Formula  Space group  Theory  Density [g/cm³]  Mean distance to the nearest neighbour [Å]  Lattice constant a [Å]  Lattice constant b [Å]  Lattice constant c [Å]  Mean distance from Pd to its 4 nearest neighbours [Å]
MnPd3O6  Cmmm  DFT-r2SCAN  7.016  2.006  7.164  9.920  3.132  1.991